Calculated properties

W thermal ALD on W(110) with WOF$_{4}$ as the precursor and SiH$_{4}$ as the co-reactant, doses: 10 Pa for 2 s then 100 Pa for 10 s, with 5 s purges
functional: a mean-field microkinetic model on rev-vdW-DF2 (worse than guessing on published processes)
remark: this model missed its lab check; some by-products' volatility is assumed; saturation is unsure, as dense layers rebuild the surface; by-products leave only because the model's crowding weakens their binding; self-limited growth
net W growth per cycle (200 °C): 9.4 atoms/nm²
net W growth per cycle (300 °C): 9.1 atoms/nm²
net W growth per cycle (400 °C): 9.1 atoms/nm²